Relaxed structures from a DFT study of H2 adsorbed on Mo(321) precovered with 3.6 N(CH3)2 per nm²

They can include metastable forms and reference structures, such as a clean host or a free molecule. Learned potentials proposed many of the starting structures, and made any amorphous part.

A slab (C8H26Mo66N4), relaxed in rev-vdW-DF2 with the first 30 atoms held:
104
Lattice="9.9571 0 0 -1.9914 11.1768 0 0 0 27.5" pbc="T T F"
Mo 0 0 6
Mo 7.966 1.863 6
Mo 5.974 3.726 6
Mo 3.983 5.588 6
Mo 1.991 7.451 6
Mo 0 9.314 6
Mo 2.987 0.532 6.841
Mo 0.996 2.395 6.841
Mo 8.961 4.258 6.841
Mo 6.97 6.121 6.841
Mo 4.978 7.983 6.841
Mo 2.987 9.846 6.841
Mo 5.974 1.065 7.683
Mo 3.983 2.927 7.683
Mo 1.991 4.79 7.683
Mo 0 6.653 7.683
Mo 7.966 8.516 7.683
Mo 5.974 10.379 7.683
Mo 8.961 1.597 8.525
Mo 6.97 3.46 8.525
Mo 4.978 5.322 8.525
Mo 2.987 7.185 8.525
Mo 0.996 9.048 8.525
Mo -0.996 10.911 8.525
Mo 3.983 0.266 9.366
Mo 1.991 2.129 9.366
Mo 0 3.992 9.366
Mo 7.966 5.854 9.366
Mo 5.974 7.717 9.366
Mo 3.983 9.58 9.366
Mo 6.983 0.816 10.214
Mo 4.992 2.665 10.227
Mo 3.01 4.537 10.213
Mo 1.01 6.401 10.223
Mo -0.982 8.255 10.23
Mo 6.992 10.123 10.211
Mo 2.016 8.761 11.045
Mo 0.036 1.304 11.059
Mo 7.996 3.175 11.058
Mo 6.016 5.036 11.069
Mo 4.012 6.902 11.066
Mo 0.047 10.623 11.08
Mo 0.997 3.732 11.815
Mo 4.984 9.336 11.812
Mo 4.991 0.015 11.924
Mo 2.985 1.891 11.884
Mo -0.988 5.608 11.911
Mo 6.965 7.479 11.887
Mo 7.966 0.483 12.759
Mo 5.952 2.362 12.799
Mo 3.975 4.201 12.786
Mo 1.975 6.06 12.763
Mo -0.027 7.956 12.79
Mo 7.957 9.796 12.785
Mo 8.965 2.975 13.44
Mo 5.023 6.691 13.439
Mo 1.019 1.124 13.453
Mo 6.956 4.852 13.465
Mo 3.008 8.559 13.5
Mo 0.988 10.466 13.476
Mo 1.994 3.432 14.309
Mo 0.001 5.238 14.267
Mo 6.002 9.057 14.299
Mo 4.015 10.861 14.289
Mo 3.995 1.595 14.483
Mo 7.962 7.167 14.47
H 2.827 7.508 15.071
H 2.644 8.336 15.337
N 5.303 0.695 16.018
H 6.736 2.259 15.962
N -0.77 6.173 16.014
N 3 2.76 16.061
H 4.455 4.305 16.063
H 0.553 7.827 16.092
N 6.994 8.351 16.05
H -1.489 9.877 16.064
H 7.793 4.63 16.445
H 5.627 6.805 16.548
H 1.653 1.199 16.567
H 1.864 10.423 16.591
C 6.304 1.549 16.682
C 3.715 3.856 16.741
C 0.175 7.029 16.747
C 7.717 9.439 16.736
C 2.118 2.083 17.027
C 8.556 5.236 16.957
C 6.096 7.687 17.009
C 2.696 10.993 17.028
H 7.126 0.932 17.096
H 3.011 4.649 17.066
H 1.039 6.436 17.111
H 7.021 10.242 17.05
H 5.292 8.374 17.344
H 1.311 2.76 17.37
H -0.646 4.548 17.388
H 3.439 10.274 17.426
H 5.849 2.108 17.521
H 4.23 3.48 17.646
H -0.311 7.486 17.628
H 8.219 9.059 17.647
H 8.081 5.778 17.795
H 4.308 0.408 17.881
H 2.687 1.765 17.921
H 6.653 7.366 17.91

A slab (C8H26Mo66N4), relaxed in rev-vdW-DF2 with the first 30 atoms held:
104
Lattice="9.9571 0 0 -1.9914 11.1768 0 0 0 27.5" pbc="T T F"
Mo 0 0 6
Mo 7.966 1.863 6
Mo 5.974 3.726 6
Mo 3.983 5.588 6
Mo 1.991 7.451 6
Mo 0 9.314 6
Mo 2.987 0.532 6.841
Mo 0.996 2.395 6.841
Mo 8.961 4.258 6.841
Mo 6.97 6.121 6.841
Mo 4.978 7.983 6.841
Mo 2.987 9.846 6.841
Mo 5.974 1.065 7.683
Mo 3.983 2.927 7.683
Mo 1.991 4.79 7.683
Mo 0 6.653 7.683
Mo 7.966 8.516 7.683
Mo 5.974 10.379 7.683
Mo 8.961 1.597 8.525
Mo 6.97 3.46 8.525
Mo 4.978 5.322 8.525
Mo 2.987 7.185 8.525
Mo 0.996 9.048 8.525
Mo -0.996 10.911 8.525
Mo 3.983 0.266 9.366
Mo 1.991 2.129 9.366
Mo 0 3.992 9.366
Mo 7.966 5.854 9.366
Mo 5.974 7.717 9.366
Mo 3.983 9.58 9.366
Mo 6.981 0.804 10.221
Mo 4.998 2.673 10.21
Mo 2.999 4.544 10.22
Mo 1.01 6.391 10.234
Mo -0.969 8.255 10.217
Mo 6.985 10.126 10.218
Mo 0.03 1.309 11.057
Mo 8.006 3.173 11.068
Mo 6.004 5.032 11.057
Mo 4.017 6.901 11.068
Mo 2.039 8.766 11.084
Mo 0.036 10.62 11.06
Mo 2.982 1.874 11.811
Mo 6.979 7.465 11.812
Mo 4.972 0.03 11.885
Mo 1.005 3.734 11.916
Mo -0.994 5.609 11.886
Mo 4.991 9.336 11.915
Mo 7.942 0.496 12.797
Mo 5.972 2.335 12.777
Mo 3.978 4.174 12.761
Mo 1.954 6.061 12.818
Mo -0.026 7.933 12.798
Mo 7.954 9.792 12.761
Mo 0.993 1.108 13.44
Mo 6.977 4.833 13.445
Mo 8.941 2.994 13.466
Mo 4.99 6.676 13.459
Mo 2.993 8.583 13.511
Mo 1.019 10.465 13.471
Mo 3.985 1.579 14.31
Mo 1.985 3.357 14.281
H 3.163 6.807 14.259
Mo 7.948 7.148 14.304
H 1.155 8.716 14.27
Mo 5.979 8.977 14.268
Mo -0.026 5.269 14.485
Mo 3.99 10.911 14.474
H 8.673 0.346 16.018
H 6.479 2.453 16.02
N 1.209 4.276 16.031
N 5.257 9.95 16.01
N 5.016 0.916 16.054
H 2.64 5.845 16.132
N -1.051 6.404 16.061
H 0.424 7.931 16.161
H -0.238 2.777 16.454
H 7.542 4.833 16.489
H 3.821 8.464 16.512
H 1.68 10.541 16.598
C 5.747 2.014 16.714
C 6.248 10.786 16.71
C 2.175 5.094 16.785
C -0.346 7.471 16.795
C 4.148 0.251 17.041
H 5.053 2.815 17.04
C 0.558 3.34 16.964
C 7.999 5.702 16.986
C 4.631 9.04 16.984
H -1.05 8.265 17.115
H 7.071 10.16 17.109
H 2.976 4.456 17.206
H 7.187 6.372 17.329
H 3.349 0.934 17.389
H 1.292 2.613 17.363
H 5.377 8.324 17.383
H 7.775 0.137 17.564
H 6.274 1.643 17.614
H 1.68 5.608 17.63
H 0.131 7.063 17.705
H 0.121 3.881 17.824
H 4.219 9.604 17.841
H 8.548 5.356 17.882
H 2.74 11.118 17.928

A slab (C8H26Mo66N4), relaxed in rev-vdW-DF2 with the first 30 atoms held:
104
Lattice="9.9571 0 0 -1.9914 11.1768 0 0 0 27.5" pbc="T T F"
Mo 0 0 6
Mo 7.966 1.863 6
Mo 5.974 3.726 6
Mo 3.983 5.588 6
Mo 1.991 7.451 6
Mo 0 9.314 6
Mo 2.987 0.532 6.841
Mo 0.996 2.395 6.841
Mo 8.961 4.258 6.841
Mo 6.97 6.121 6.841
Mo 4.978 7.983 6.841
Mo 2.987 9.846 6.841
Mo 5.974 1.065 7.683
Mo 3.983 2.927 7.683
Mo 1.991 4.79 7.683
Mo 0 6.653 7.683
Mo 7.966 8.516 7.683
Mo 5.974 10.379 7.683
Mo 8.961 1.597 8.525
Mo 6.97 3.46 8.525
Mo 4.978 5.322 8.525
Mo 2.987 7.185 8.525
Mo 0.996 9.048 8.525
Mo -0.996 10.911 8.525
Mo 3.983 0.266 9.366
Mo 1.991 2.129 9.366
Mo 0 3.992 9.366
Mo 7.966 5.854 9.366
Mo 5.974 7.717 9.366
Mo 3.983 9.58 9.366
Mo 6.982 0.806 10.225
Mo 5.001 2.671 10.213
Mo 3 4.544 10.225
Mo 1.01 6.389 10.23
Mo -0.975 8.258 10.211
Mo 6.983 10.127 10.217
Mo 2.026 8.763 11.046
Mo 0.034 1.309 11.06
Mo 8.006 3.175 11.074
Mo 6.006 5.03 11.058
Mo 4.01 6.91 11.072
Mo 0.035 10.619 11.057
Mo 2.992 1.876 11.816
Mo 6.964 7.461 11.818
Mo 4.979 0.018 11.888
Mo 1.008 3.738 11.915
Mo -0.999 5.613 11.883
Mo 4.996 9.341 11.91
Mo 7.942 0.505 12.799
Mo 5.97 2.339 12.787
Mo 3.975 4.199 12.769
Mo 1.958 6.086 12.815
Mo -0.018 7.938 12.762
Mo 7.955 9.789 12.766
Mo 1.001 1.108 13.44
Mo 5.009 6.689 13.433
Mo 8.95 2.997 13.463
Mo 6.987 4.842 13.455
Mo 2.963 8.593 13.521
Mo 1.002 10.449 13.451
Mo 3.999 1.574 14.309
Mo 1.99 3.357 14.277
Mo 7.979 7.164 14.3
Mo 6.002 8.989 14.274
Mo 0.01 5.303 14.474
Mo 4.009 10.911 14.491
H 2.496 7.461 14.929
H 2.456 8.323 15.281
H 8.729 0.48 15.867
N 1.224 4.281 16.026
H 0.374 8.122 16.018
N 5.37 10.036 16.011
N 4.987 0.875 16.065
H 6.431 2.429 16.113
H 2.794 5.705 16.125
N -0.975 6.484 16.05
H -0.304 2.86 16.437
H 1.636 10.485 16.52
H 7.678 4.892 16.574
C 6.372 10.937 16.613
C -0.28 7.593 16.726
H 4.087 8.477 16.677
C 5.692 1.957 16.777
C 2.221 5.047 16.792
C 0.529 3.364 16.948
C 4.102 0.171 17.01
C 8.119 5.794 17.024
H 7.24 10.356 16.984
H 4.983 2.737 17.117
H -1.006 8.323 17.136
C 4.849 9.159 17.073
H 1.224 2.587 17.322
H 2.932 4.359 17.291
H 3.304 0.845 17.378
H 7.293 6.453 17.357
H 7.933 0.308 17.472
H 5.669 8.557 17.51
H 1.738 5.655 17.58
H 0.329 7.219 17.572
H 6.207 1.56 17.672
H 0.135 3.91 17.825
H 8.697 5.504 17.921
H 4.405 9.754 17.893
H 2.679 10.991 17.889

A slab (C8H26Mo66N4), relaxed in rev-vdW-DF2 with the first 30 atoms held:
104
Lattice="9.9571 0 0 -1.9914 11.1768 0 0 0 27.5" pbc="T T F"
Mo 0 0 6
Mo 7.966 1.863 6
Mo 5.974 3.726 6
Mo 3.983 5.588 6
Mo 1.991 7.451 6
Mo 0 9.314 6
Mo 2.987 0.532 6.841
Mo 0.996 2.395 6.841
Mo 8.961 4.258 6.841
Mo 6.97 6.121 6.841
Mo 4.978 7.983 6.841
Mo 2.987 9.846 6.841
Mo 5.974 1.065 7.683
Mo 3.983 2.927 7.683
Mo 1.991 4.79 7.683
Mo 0 6.653 7.683
Mo 7.966 8.516 7.683
Mo 5.974 10.379 7.683
Mo 8.961 1.597 8.525
Mo 6.97 3.46 8.525
Mo 4.978 5.322 8.525
Mo 2.987 7.185 8.525
Mo 0.996 9.048 8.525
Mo -0.996 10.911 8.525
Mo 3.983 0.266 9.366
Mo 1.991 2.129 9.366
Mo 0 3.992 9.366
Mo 7.966 5.854 9.366
Mo 5.974 7.717 9.366
Mo 3.983 9.58 9.366
Mo 6.991 0.81 10.206
Mo 4.992 2.676 10.218
Mo 3.001 4.533 10.23
Mo 1.016 6.396 10.213
Mo -0.981 8.265 10.227
Mo 6.983 10.116 10.226
Mo 2.019 8.754 11.046
Mo 0.046 1.308 11.07
Mo 7.997 3.17 11.053
Mo 6.003 5.038 11.061
Mo 4.019 6.911 11.088
Mo 0.034 10.625 11.068
Mo 4.982 0.001 11.821
Mo 8.958 5.599 11.813
Mo 3 1.883 11.916
Mo 0.994 3.746 11.881
Mo 6.975 7.469 11.919
Mo 4.987 9.348 11.878
Mo 7.964 0.49 12.772
Mo 5.967 2.34 12.76
Mo 3.961 4.229 12.8
Mo 1.97 6.051 12.783
Mo -0.019 7.929 12.75
Mo 7.944 9.819 12.807
Mo 8.974 2.984 13.44
Mo 6.964 4.834 13.444
Mo 0.993 1.14 13.471
Mo 4.981 6.702 13.47
Mo 3 8.566 13.505
Mo 1.004 10.437 13.452
Mo 4.003 1.53 14.277
Mo 0.005 5.29 14.302
Mo 7.972 7.098 14.271
Mo 4.028 10.925 14.312
Mo 1.973 3.423 14.481
Mo 6.01 9.074 14.463
H 2.697 7.833 15.219
H 2.147 8.521 15.2
H 8.595 0.698 15.84
N 3.299 2.533 16.01
H 4.73 4.098 15.951
N 7.228 8.06 16.011
N 5.146 10.345 16.04
N 0.909 4.505 16.071
H -1.283 9.611 16.079
H 2.448 5.951 16.251
H -0.525 2.979 16.415
H 5.766 6.58 16.448
C 7.907 0.298 16.598
H 1.876 1.057 16.572
C 4.299 3.389 16.673
C 8.21 8.873 16.748
C 1.623 5.533 16.846
H 3.908 8.791 16.792
H 7.233 1.115 16.924
C 2.692 1.646 17.016
C -0.031 3.798 16.957
C 6.566 7.142 16.954
H 5.123 2.772 17.085
H 0.945 6.36 17.138
C 4.356 9.736 17.123
H -0.946 8.23 17.167
H 9.143 4.486 17.332
H 3.446 0.942 17.422
H 7.293 6.411 17.362
H 3.846 3.949 17.512
H 3.544 10.412 17.453
H 6.497 11.148 17.481
H 7.728 9.398 17.594
H 0.495 3.377 17.835
H 2.036 5.1 17.776
H 6.132 7.694 17.807
H 2.293 2.231 17.866
H 4.998 9.537 18.001

A slab (C8H26Mo66N4), relaxed in rev-vdW-DF2 with the first 30 atoms held:
104
Lattice="9.9571 0 0 -1.9914 11.1768 0 0 0 27.5" pbc="T T F"
Mo 0 0 6
Mo 7.966 1.863 6
Mo 5.974 3.726 6
Mo 3.983 5.588 6
Mo 1.991 7.451 6
Mo 0 9.314 6
Mo 2.987 0.532 6.841
Mo 0.996 2.395 6.841
Mo 8.961 4.258 6.841
Mo 6.97 6.121 6.841
Mo 4.978 7.983 6.841
Mo 2.987 9.846 6.841
Mo 5.974 1.065 7.683
Mo 3.983 2.927 7.683
Mo 1.991 4.79 7.683
Mo 0 6.653 7.683
Mo 7.966 8.516 7.683
Mo 5.974 10.379 7.683
Mo 8.961 1.597 8.525
Mo 6.97 3.46 8.525
Mo 4.978 5.322 8.525
Mo 2.987 7.185 8.525
Mo 0.996 9.048 8.525
Mo -0.996 10.911 8.525
Mo 3.983 0.266 9.366
Mo 1.991 2.129 9.366
Mo 0 3.992 9.366
Mo 7.966 5.854 9.366
Mo 5.974 7.717 9.366
Mo 3.983 9.58 9.366
Mo 6.984 0.814 10.22
Mo 4.993 2.666 10.225
Mo 3.01 4.534 10.211
Mo 1.01 6.402 10.219
Mo -0.982 8.255 10.225
Mo 6.993 10.123 10.212
Mo 0.034 1.305 11.06
Mo 7.998 3.172 11.064
Mo 6.018 5.035 11.075
Mo 4.017 6.894 11.059
Mo 2.023 8.761 11.063
Mo 0.042 10.624 11.076
Mo 0.996 3.739 11.814
Mo 4.979 9.328 11.814
Mo 4.988 0.02 11.914
Mo 2.986 1.892 11.885
Mo -0.986 5.608 11.915
Mo 6.968 7.48 11.885
Mo 7.959 0.475 12.766
Mo 5.951 2.364 12.807
Mo 3.978 4.206 12.78
Mo 1.984 6.063 12.764
Mo -0.024 7.953 12.805
Mo 7.959 9.793 12.784
Mo 8.965 2.973 13.442
Mo 4.999 6.711 13.449
Mo 2.989 8.561 13.439
Mo 1.016 1.125 13.452
Mo 6.96 4.862 13.467
Mo 0.983 10.45 13.465
Mo 2.007 3.44 14.304
Mo 0.009 5.239 14.27
Mo 5.985 9.025 14.304
Mo 3.985 10.822 14.27
Mo 3.992 1.587 14.473
Mo 7.972 7.171 14.475
N 5.218 0.587 16.013
N 3.051 2.792 16.047
H 4.531 4.312 15.991
N -0.721 6.209 16.011
H 0.701 7.785 16.023
H -1.508 9.888 16.049
H 6.662 2.141 16.08
N 6.993 8.343 16.053
H 7.812 4.709 16.503
H 1.77 10.279 16.453
H 1.681 1.271 16.614
H 5.644 6.786 16.568
C 6.201 1.399 16.749
C 3.797 3.889 16.692
C 0.264 7.05 16.715
C 7.712 9.439 16.731
C 2.179 2.151 17.045
H 3.113 4.701 17.011
C 8.61 5.296 16.982
C 6.113 7.671 17.024
C 2.571 10.841 16.956
H 1.085 6.426 17.121
H 7.01 10.233 17.056
H 7.003 0.754 17.159
H 1.4 2.854 17.397
H -0.598 4.59 17.392
H 5.308 8.351 17.367
H 3.302 10.112 17.36
H 5.725 1.921 17.601
H 4.322 3.522 17.594
H -0.207 7.58 17.564
H 8.23 9.063 17.633
H 4.132 0.215 17.813
H 8.182 5.858 17.833
H 2.764 1.836 17.93
H 6.684 7.355 17.917
H 9.099 1.787 18.281
H 9.111 1.759 19.032

A slab (C8H26Mo66N4), relaxed in rev-vdW-DF2 with the first 30 atoms held:
104
Lattice="9.9571 0 0 -1.9914 11.1768 0 0 0 27.5" pbc="T T F"
Mo 0 0 6
Mo 7.966 1.863 6
Mo 5.974 3.726 6
Mo 3.983 5.588 6
Mo 1.991 7.451 6
Mo 0 9.314 6
Mo 2.987 0.532 6.841
Mo 0.996 2.395 6.841
Mo 8.961 4.258 6.841
Mo 6.97 6.121 6.841
Mo 4.978 7.983 6.841
Mo 2.987 9.846 6.841
Mo 5.974 1.065 7.683
Mo 3.983 2.927 7.683
Mo 1.991 4.79 7.683
Mo 0 6.653 7.683
Mo 7.966 8.516 7.683
Mo 5.974 10.379 7.683
Mo 8.961 1.597 8.525
Mo 6.97 3.46 8.525
Mo 4.978 5.322 8.525
Mo 2.987 7.185 8.525
Mo 0.996 9.048 8.525
Mo -0.996 10.911 8.525
Mo 3.983 0.266 9.366
Mo 1.991 2.129 9.366
Mo 0 3.992 9.366
Mo 7.966 5.854 9.366
Mo 5.974 7.717 9.366
Mo 3.983 9.58 9.366
Mo 6.984 0.814 10.219
Mo 4.993 2.667 10.226
Mo 3.01 4.534 10.211
Mo 1.01 6.402 10.218
Mo -0.982 8.255 10.226
Mo 6.993 10.122 10.211
Mo 0.034 1.305 11.06
Mo 7.997 3.173 11.065
Mo 6.018 5.035 11.075
Mo 4.017 6.893 11.059
Mo 2.023 8.761 11.063
Mo 0.043 10.624 11.075
Mo 0.996 3.739 11.815
Mo 4.979 9.327 11.815
Mo 4.989 0.021 11.914
Mo 2.985 1.891 11.885
Mo -0.986 5.609 11.914
Mo 6.967 7.479 11.884
Mo 7.958 0.475 12.765
Mo 5.952 2.364 12.805
Mo 3.978 4.203 12.785
Mo 1.984 6.063 12.764
Mo -0.022 7.954 12.801
Mo 7.96 9.792 12.785
Mo 1.013 1.122 13.449
Mo 8.963 2.974 13.442
Mo 4.997 6.709 13.449
Mo 2.989 8.562 13.44
Mo 6.961 4.864 13.47
Mo 0.985 10.452 13.467
Mo 2.002 3.438 14.303
Mo 0.012 5.242 14.27
Mo 5.985 9.025 14.303
Mo 3.991 10.828 14.271
Mo 3.984 1.578 14.475
Mo 7.969 7.168 14.474
N 5.252 0.619 16.01
H 6.665 2.203 16.028
N -0.688 6.242 16.004
H 0.743 7.809 15.966
N 2.992 2.737 16.055
H 4.462 4.268 16.075
N 6.964 8.312 16.057
H -1.531 9.851 16.096
H 1.635 1.18 16.547
H 5.605 6.75 16.526
H 1.831 10.3 16.502
H 7.834 4.773 16.551
C 6.233 1.462 16.716
C 3.712 3.824 16.746
C 0.31 7.092 16.678
C 7.677 9.396 16.76
C 2.103 2.059 17.014
C 8.65 5.356 17.003
C 6.069 7.626 17.004
C 2.632 10.883 16.981
H 7.059 0.842 17.118
H 3.014 4.623 17.066
H 1.133 6.472 17.087
H 6.974 10.188 17.087
H 5.261 8.302 17.346
H 1.298 2.738 17.357
H -0.561 4.646 17.412
H 3.379 10.173 17.389
H -0.147 7.643 17.521
H 5.761 1.983 17.569
H 4.214 3.438 17.653
H 8.18 9.004 17.664
H 4.199 0.268 17.833
H 2.668 1.733 17.907
H 8.248 5.94 17.851
H 6.626 7.292 17.899
H 6.338 4.3 19.045
H 6.654 4.096 19.695

A slab (C8H26Mo66N4), relaxed in rev-vdW-DF2 with the first 30 atoms held:
104
Lattice="9.9571 0 0 -1.9914 11.1768 0 0 0 27.5" pbc="T T F"
Mo 0 0 6
Mo 7.966 1.863 6
Mo 5.974 3.726 6
Mo 3.983 5.588 6
Mo 1.991 7.451 6
Mo 0 9.314 6
Mo 2.987 0.532 6.841
Mo 0.996 2.395 6.841
Mo 8.961 4.258 6.841
Mo 6.97 6.121 6.841
Mo 4.978 7.983 6.841
Mo 2.987 9.846 6.841
Mo 5.974 1.065 7.683
Mo 3.983 2.927 7.683
Mo 1.991 4.79 7.683
Mo 0 6.653 7.683
Mo 7.966 8.516 7.683
Mo 5.974 10.379 7.683
Mo 8.961 1.597 8.525
Mo 6.97 3.46 8.525
Mo 4.978 5.322 8.525
Mo 2.987 7.185 8.525
Mo 0.996 9.048 8.525
Mo -0.996 10.911 8.525
Mo 3.983 0.266 9.366
Mo 1.991 2.129 9.366
Mo 0 3.992 9.366
Mo 7.966 5.854 9.366
Mo 5.974 7.717 9.366
Mo 3.983 9.58 9.366
Mo 6.984 0.804 10.225
Mo 5.001 2.672 10.212
Mo 3.001 4.54 10.221
Mo 1.01 6.392 10.225
Mo -0.973 8.26 10.212
Mo 6.984 10.129 10.221
Mo 0.032 1.309 11.064
Mo 8.008 3.172 11.078
Mo 6.009 5.031 11.06
Mo 4.015 6.898 11.064
Mo 2.034 8.76 11.078
Mo 0.034 10.62 11.06
Mo 2.988 1.877 11.814
Mo 6.971 7.465 11.813
Mo 4.978 0.028 11.886
Mo 1.005 3.745 11.915
Mo -0.996 5.617 11.887
Mo 4.987 9.334 11.915
Mo 7.941 0.502 12.808
Mo 5.968 2.343 12.782
Mo 3.977 4.202 12.767
Mo 1.967 6.091 12.809
Mo -0.006 7.932 12.781
Mo 7.959 9.79 12.767
Mo 0.998 1.11 13.442
Mo 4.981 6.698 13.443
Mo 8.949 2.997 13.466
Mo 6.993 4.854 13.454
Mo 2.976 8.587 13.466
Mo 1.018 10.442 13.453
Mo 3.995 1.574 14.306
Mo 1.996 3.374 14.27
Mo 7.977 7.162 14.307
Mo 5.98 8.963 14.27
Mo 0.012 5.318 14.474
Mo 3.994 10.904 14.475
H 6.512 2.463 15.986
N 1.237 4.309 16.016
N -0.925 6.527 16.049
H 0.528 8.073 15.972
N 5.233 9.908 16.015
H 8.653 0.3 16.077
N 5.042 0.932 16.05
H 2.657 5.884 16.099
H -0.194 2.794 16.436
H 3.795 8.406 16.457
H 7.69 4.987 16.635
H 1.691 10.58 16.625
C 5.783 2.036 16.69
C -0.188 7.637 16.684
C 6.21 10.732 16.748
C 2.206 5.131 16.761
H 5.094 2.844 17.009
C 0.586 3.374 16.951
H -0.882 8.437 17.012
C 4.584 8.984 16.961
C 4.175 0.289 17.052
C 8.175 5.879 17.057
H 3.019 4.497 17.169
H 7.022 10.097 17.156
H 3.39 0.987 17.402
H 1.326 2.662 17.367
H 7.384 6.571 17.407
H 5.323 8.269 17.375
H 7.72 0.073 17.599
H 6.313 1.674 17.592
H 1.717 5.638 17.614
H 0.356 7.28 17.579
H 0.13 3.916 17.8
H 4.139 9.534 17.811
H 8.77 5.583 17.941
H 2.771 11.159 17.938
H -0.625 10.762 19.385
H 0.029 10.569 19.7

A slab (C8H26Mo66N4), relaxed in rev-vdW-DF2 with the first 30 atoms held:
104
Lattice="9.9571 0 0 -1.9914 11.1768 0 0 0 27.5" pbc="T T F"
Mo 0 0 6
Mo 7.966 1.863 6
Mo 5.974 3.726 6
Mo 3.983 5.588 6
Mo 1.991 7.451 6
Mo 0 9.314 6
Mo 2.987 0.532 6.841
Mo 0.996 2.395 6.841
Mo 8.961 4.258 6.841
Mo 6.97 6.121 6.841
Mo 4.978 7.983 6.841
Mo 2.987 9.846 6.841
Mo 5.974 1.065 7.683
Mo 3.983 2.927 7.683
Mo 1.991 4.79 7.683
Mo 0 6.653 7.683
Mo 7.966 8.516 7.683
Mo 5.974 10.379 7.683
Mo 8.961 1.597 8.525
Mo 6.97 3.46 8.525
Mo 4.978 5.322 8.525
Mo 2.987 7.185 8.525
Mo 0.996 9.048 8.525
Mo -0.996 10.911 8.525
Mo 3.983 0.266 9.366
Mo 1.991 2.129 9.366
Mo 0 3.992 9.366
Mo 7.966 5.854 9.366
Mo 5.974 7.717 9.366
Mo 3.983 9.58 9.366
Mo 6.984 0.814 10.22
Mo 4.992 2.667 10.225
Mo 3.01 4.535 10.212
Mo 1.01 6.403 10.221
Mo -0.982 8.255 10.225
Mo 6.993 10.123 10.212
Mo 0.034 1.306 11.059
Mo 7.997 3.172 11.063
Mo 6.016 5.036 11.076
Mo 4.017 6.894 11.06
Mo 2.023 8.761 11.063
Mo 0.042 10.624 11.076
Mo 0.995 3.739 11.814
Mo 4.978 9.328 11.813
Mo 4.988 0.02 11.914
Mo 2.986 1.892 11.885
Mo -0.986 5.609 11.914
Mo 6.969 7.48 11.885
Mo 7.959 0.476 12.766
Mo 5.95 2.366 12.807
Mo 3.977 4.206 12.783
Mo 1.984 6.065 12.767
Mo -0.024 7.954 12.808
Mo 7.961 9.794 12.782
Mo 8.964 2.973 13.442
Mo 2.989 8.562 13.442
Mo 1.018 1.126 13.453
Mo 6.959 4.863 13.466
Mo 5 6.715 13.453
Mo 0.985 10.452 13.467
Mo 2.002 3.435 14.307
Mo 0.005 5.237 14.271
Mo 5.985 9.025 14.305
Mo 3.989 10.827 14.27
Mo 3.994 1.59 14.475
Mo 7.975 7.177 14.475
N 5.24 0.604 16.013
H 4.492 4.331 16.004
N -0.743 6.185 16.016
H -1.485 9.919 16.001
H 6.665 2.177 16.052
N 3.04 2.783 16.053
H 0.677 7.762 16.073
N 7.02 8.373 16.051
H 7.787 4.674 16.461
H 1.798 10.299 16.482
H 1.714 1.223 16.618
H 5.683 6.821 16.612
C 6.219 1.437 16.732
C 3.768 3.89 16.704
C 0.23 7.016 16.746
C 7.749 9.479 16.702
C 2.18 2.122 17.049
H 3.07 4.687 17.031
C 8.57 5.26 16.965
C 6.152 7.718 17.044
H 7.052 10.276 17.029
C 2.606 10.864 16.971
H 7.035 0.809 17.143
H 1.046 6.387 17.157
H 1.373 2.8 17.39
H -0.643 4.554 17.385
H 5.348 8.402 17.38
H 3.341 10.137 17.369
H 5.741 1.96 17.581
H 4.303 3.526 17.602
H -0.254 7.533 17.596
H 8.285 9.115 17.6
H 4.178 0.244 17.829
H 8.118 5.811 17.811
H 2.768 1.832 17.94
H 6.733 7.425 17.938
H 7.775 2.745 19.388
H 7.471 2.604 20.06
